First-principles data

LAK + Boltzmann transport with a constant mean free path predicts that LaPd$_2$Ga$_3$ in #191 (r2SCAN structure) (remark: not checked against measurements) has a transverse orbital magnetoresistance Δρ/ρ (averaged over three axes, with field times mean free path at 100 T nm) of 3.4 %, a transverse orbital magnetoresistance Δρ/ρ (averaged over three axes, with field times mean free path at 1000 T nm) of 60 %, a longitudinal orbital magnetoresistance Δρ/ρ (averaged over three axes, with field times mean free path at 100 T nm) of 1.4 % and a longitudinal orbital magnetoresistance Δρ/ρ (averaged over three axes, with field times mean free path at 1000 T nm) of 18 %.

r2SCAN + Boltzmann transport with a constant mean free path gives Sr2Pb3 in P4/mbm (r2SCAN structure) (remark: not checked against measurements) a transverse orbital magnetoresistance Δρ/ρ (averaged over three axes, with field times mean free path at 100 T nm) of 2.5 %, a transverse orbital magnetoresistance Δρ/ρ (averaged over three axes, with field times mean free path at 1000 T nm) of 43 %, a longitudinal orbital magnetoresistance Δρ/ρ (averaged over three axes, with field times mean free path at 100 T nm) of 1.1 % and a longitudinal orbital magnetoresistance Δρ/ρ (averaged over three axes, with field times mean free path at 1000 T nm) of 16 %.

LAK + Boltzmann transport with a constant mean free path predicts that ZrCoP in #62 (r2SCAN structure, axes b < a < c) (remark: not checked against measurements) has a transverse orbital magnetoresistance Δρ/ρ (averaged over three axes, with field times mean free path at 100 T nm) of 3.3 %, a transverse orbital magnetoresistance Δρ/ρ (averaged over three axes, with field times mean free path at 1000 T nm) of 120 %, a longitudinal orbital magnetoresistance Δρ/ρ (averaged over three axes, with field times mean free path at 100 T nm) of 0.75 % and a longitudinal orbital magnetoresistance Δρ/ρ (averaged over three axes, with field times mean free path at 1000 T nm) of 15 %.

PBEsol + Boltzmann transport with a constant mean free path predicts that Li$_2$BaMg$_2$Si$_2$ in #166 (r2SCAN structure) (remark: not checked against measurements; it has a gap, or nearly one, in some functional, so may be no metal) has a transverse orbital magnetoresistance Δρ/ρ (averaged over three axes, with field times mean free path at 100 T nm) of 2.2 %, a transverse orbital magnetoresistance Δρ/ρ (averaged over three axes, with field times mean free path at 1000 T nm) of 99 %, a longitudinal orbital magnetoresistance Δρ/ρ (averaged over three axes, with field times mean free path at 100 T nm) of 0.73 % and a longitudinal orbital magnetoresistance Δρ/ρ (averaged over three axes, with field times mean free path at 1000 T nm) of 18 %.

PBEsol + Boltzmann transport with a constant mean free path gives LaPtIn in #189 (r2SCAN structure) (remark: not checked against measurements) a transverse orbital magnetoresistance Δρ/ρ (averaged over three axes, with field times mean free path at 100 T nm) of 2.7 %, a transverse orbital magnetoresistance Δρ/ρ (averaged over three axes, with field times mean free path at 1000 T nm) of 71 %, a longitudinal orbital magnetoresistance Δρ/ρ (averaged over three axes, with field times mean free path at 100 T nm) of 1.4 % and a longitudinal orbital magnetoresistance Δρ/ρ (averaged over three axes, with field times mean free path at 1000 T nm) of 25 %.

HSE06 + Boltzmann transport with a constant mean free path gives LaPd3S4 in Pm-3n (r2SCAN structure) (remark: not checked against measurements) a transverse orbital magnetoresistance Δρ/ρ (averaged over three axes, with field times mean free path at 100 T nm) of 3.1 %, a transverse orbital magnetoresistance Δρ/ρ (averaged over three axes, with field times mean free path at 1000 T nm) of 69 %, a longitudinal orbital magnetoresistance Δρ/ρ (averaged over three axes, with field times mean free path at 100 T nm) of 1.8 % and a longitudinal orbital magnetoresistance Δρ/ρ (averaged over three axes, with field times mean free path at 1000 T nm) of 18 %.

HSE06 + Boltzmann transport with a constant mean free path gives Cr3Si-type V$_3$As (r2SCAN structure) (remark: not checked against measurements; this method found a gap on its coarse mesh, which may be false) a transverse orbital magnetoresistance Δρ/ρ (averaged over three axes, with field times mean free path at 100 T nm) of 8.3 %, a transverse orbital magnetoresistance Δρ/ρ (averaged over three axes, with field times mean free path at 1000 T nm) of 160 %, a longitudinal orbital magnetoresistance Δρ/ρ (averaged over three axes, with field times mean free path at 100 T nm) of 2.6 % and a longitudinal orbital magnetoresistance Δρ/ρ (averaged over three axes, with field times mean free path at 1000 T nm) of 20 %.

PBEsol + Boltzmann transport with a constant mean free path gives NiBe in #221 (r2SCAN structure) (remark: not checked against measurements; the lattice has imaginary phonons at 295 K in one or more functionals) a transverse orbital magnetoresistance Δρ/ρ (averaged over three axes, with field times mean free path at 100 T nm) of 0.68 %, a transverse orbital magnetoresistance Δρ/ρ (averaged over three axes, with field times mean free path at 1000 T nm) of 21 %, a longitudinal orbital magnetoresistance Δρ/ρ (averaged over three axes, with field times mean free path at 100 T nm) of 0.073 % and a longitudinal orbital magnetoresistance Δρ/ρ (averaged over three axes, with field times mean free path at 1000 T nm) of 2.0 %.

LAK + Boltzmann transport with a constant mean free path predicts that Li4La3Ge4 in Immm (r2SCAN structure, axes a < b < c) (remark: not checked against measurements) has a transverse orbital magnetoresistance Δρ/ρ (averaged over three axes, with field times mean free path at 100 T nm) of 2.9 %, a transverse orbital magnetoresistance Δρ/ρ (averaged over three axes, with field times mean free path at 1000 T nm) of 60 %, a longitudinal orbital magnetoresistance Δρ/ρ (averaged over three axes, with field times mean free path at 100 T nm) of 1.2 % and a longitudinal orbital magnetoresistance Δρ/ρ (averaged over three axes, with field times mean free path at 1000 T nm) of 19 %.

r2SCAN with spin–orbit coupling + Boltzmann transport with a constant mean free path gives C15 TaCr$_2$ (r2SCAN structure) (remark: not checked against measurements) a transverse orbital magnetoresistance Δρ/ρ (averaged over three axes, with field times mean free path at 100 T nm) of 0.34 %, a transverse orbital magnetoresistance Δρ/ρ (averaged over three axes, with field times mean free path at 1000 T nm) of 15 %, a longitudinal orbital magnetoresistance Δρ/ρ (averaged over three axes, with field times mean free path at 100 T nm) of 0.18 % and a longitudinal orbital magnetoresistance Δρ/ρ (averaged over three axes, with field times mean free path at 1000 T nm) of 8.0 %.

LAK + Boltzmann transport with a constant mean free path gives LaNiBN in P4/nmm (r2SCAN structure) (remark: not checked against measurements) a transverse orbital magnetoresistance Δρ/ρ (averaged over three axes, with field times mean free path at 100 T nm) of 1.6 %, a transverse orbital magnetoresistance Δρ/ρ (averaged over three axes, with field times mean free path at 1000 T nm) of 35 %, a longitudinal orbital magnetoresistance Δρ/ρ (averaged over three axes, with field times mean free path at 100 T nm) of 0.67 % and a longitudinal orbital magnetoresistance Δρ/ρ (averaged over three axes, with field times mean free path at 1000 T nm) of 13 %.

HSE06 + Boltzmann transport with a constant mean free path predicts that ZrIn$_3$ in #139 (r2SCAN structure) (remark: not checked against measurements) has a transverse orbital magnetoresistance Δρ/ρ (averaged over three axes, with field times mean free path at 100 T nm) of 1.5 %, a transverse orbital magnetoresistance Δρ/ρ (averaged over three axes, with field times mean free path at 1000 T nm) of 46 %, a longitudinal orbital magnetoresistance Δρ/ρ (averaged over three axes, with field times mean free path at 100 T nm) of 0.96 % and a longitudinal orbital magnetoresistance Δρ/ρ (averaged over three axes, with field times mean free path at 1000 T nm) of 25 %.